DFT results

optB88-vdW gives TiPtTe4 (C2/m) (remark: doubtful: the cell and its end members may not have kept one structure) a PtTe2–TiTe2 mixing energy (P-3m1 endmembers as reference) of 81.26 meV atom⁻¹.